{"formula": "RbUGeO5", "sg": "C2/c, no. 15", "xc": "HSE06", "calculated band gap [eV]": 3.86}